First-principles data

## HgS$_{3}$Sn (space group P2$_{1}$/m)
r²SCAN results
calculated minimum direct energy gap: 0.74 eV

## RbAgO2 (space group Cmcm)
HSE results
calculated minimum direct energy gap: 3.15 eV
calculated band gap in the presence of spin-orbit coupling: 2.76 eV

## TiMnFe4 (space group F-43m)
r²SCAN results
E$_{form}$: -0.1 eV/atom

## Br$_{2}$F$_{4}$GeRb$_{2}$ (space group I4/mmm)
optB86b-vdW results
density: 3.58 g/cm3
energy relative to competing phases: 39 meV/atom

## ZnTiNb2O8 (space group C2/c)
r²SCAN results
calculated minimum direct energy gap: 3.39 eV

## Heusler GeMnNi$_{2}$ (space group Fm$\bar{3}$m)
r²SCAN results
ratio of the second-largest to the largest principal plasma energy: 1
planar-surface α$_{s}$: 44 %
light transmittance τ$_{v}$ of a layer of thickness 200 nm under daylight illumination: 0.00 %
quasi-static Q$_{LSPR}$ (−ε$_{1}$/ε$_{2}$) at 555 nm: 0.00
spectral reflectance at 555 nm: 49 %
difference in %R between polarizations (λ = 555 nm): 0 points

## KSn$_{4}$Te$_{5}$ (space group C2/m)
r2SCAN+rVV10 results
magnetic moment per atom: 0.0 μ_B/atom

## Bi$_{3}$NdO$_{6}$ (space group R3)
r2SCANh results
static dielectric constant: 29

## OsPt$_{2}$Sc$_{8}$ (space group C2/m)
the Boltzmann equation for a metal (r2SCAN, scaled by Ziman's formula, with PBEsol's spin-orbit correction) results
electrical resistivity due to phonon scattering at 77 K in the Ziman approximation, using r2SCAN with any correction for spin-orbit interaction: 36.92 μΩ-cm

## AsCoO$_{3}$ScSr$_{2}$ (space group P4/nmm)
r²SCAN results
remark: the magnetic order is undecided
largest atomic magnetic moment: 0.65 μB
net magnetization: 0.05 T
magnitude of the spin polarisation P at the Fermi energy: 35 %
lowest energy among non-FM spin configurations, referenced to FM: 0.0 meV per magnetic atom

## Ag2MgGeS4 (space group Pc), temperature: 600, bands: hse06, carriers: electrons, doping: 19
strained cells' stresses (r2SCAN) results
longitudinal (P-wave) modulus fed into AMSET: 81 GPa

## CuGa$_{5}$S$_{8}$ (space group P$\bar{4}$2m)
r²SCAN results
lattice contribution to the thermal conductivity at 300 K, maximized over direction (Boltzmann equation, r2SCAN functional): 10.58 W/m-K

## CaMnO3 (space group Pnma), double counting: following, kelvin: 600, wavelength: 248
r2SCAN+DMFT at 600 K with no U on the anions, paramagnetic, at long wavelengths results
long-wavelength index of refraction from dynamical mean-field theory: 2.71

## Zr23S32 (space group P1)
r²SCAN results
avg. imaginary dielectric constant from band-to-band transitions (800–2500 nm): 27.6
volume-normalized absorption cross-section of a small spherical particle in water, averaged over λ = 700–1350 nm: 7.8 μm² per μm³
volume-normalized absorption cross-section of a small spherical particle in water, averaged over λ = 400–700 nm: 25.1 μm² per μm³

## InPt$_{4}$Sc$_{3}$ (space group Pmma), (100) face
r²SCAN results
specific surface energy: 1.2 J m-2

## Ba$_{2}$Te$_{3}$ (space group P$\bar{1}$)
r²SCAN results
modulus of elasticity in shear: 10 GPa
Young's modulus E: 27 GPa

## Ca2CuFeO3Se (space group P4/nmm)
r²SCAN results
E$_{form}$: -2.1 eV/atom

## iron monoaluminide (space group P4/mmm)
r²SCAN results
net magnetization: 0.00 T
magnitude of the spin polarisation P at the Fermi energy: 0.00 %
lowest energy among non-FM spin configurations, referenced to FM: -180 meV per magnetic atom

## germanium ditelluride (space group I$\bar{4}$2d)
HSE results
calculated VBM–CBM gap: 1.1 eV
lab value: GeTe2 (phase not stated): optical gap 0.84 eV (film, annealed at 80 °C, partly crystallised, Tauc plot)

## tetragonal La2CoO4 (space group I4/mmm)
r²SCAN results
B$_{0}$: 157 GPa

## ordered AlAs$_{0.5}$P$_{0.5}$ (space group R3m)
AMSET without the carriers' screening of phonons (r2SCAN's bands fitted to HSE06's, with spin-orbit coupling) results
POP share of the total electron scattering rate at 600 K (pure crystal): 91 %
AMSET peak σS² along the most favourable axis divided by σS² along the least favourable axis at equal n-type doping and 600 K: 1.0
maximum n-type power factor along the best axis at 600 K (AMSET): 25.0 μW/(cm K²)
electrical conductivity σ calculated with AMSET for 10¹⁹ cm⁻³ electron doping at 600 K: 118 S/cm
AMSET carrier mobility at an n-type doping level of 10¹⁹ cm⁻³ and T = 600 K: 74 cm2/V·s

## ordered Hf$_{0.5}$Ti$_{0.5}$N (space group P4/mmm)
r2SCAN+rVV10 results
modulus of elasticity in shear: 186 GPa
Young's modulus E: 459 GPa

## α-Mg2V2O7 (space group P21/c)
r2SCAN+U results
E$_{form}$: -2.7 eV/atom
lab value: Mg2V2O7 (phase not stated): formation enthalpy -2836 kJ/mol (298 K)

## O$_{3}$Sr (space group Aea2)
r2SCAN+rVV10 results
magnetic moment per atom: 0.0 μ_B/atom